Calculated properties

Within r2SCAN, Al_Sn in SnGe4 in C2/m (1 out of 6) is found to have a substitution energy E_sub of -0.49 eV.
SrMg4Ge3 in P4/mmm was studied in PET-OMAD-S (machine-learned potential), where its volume equals 22.3 Å³/atom.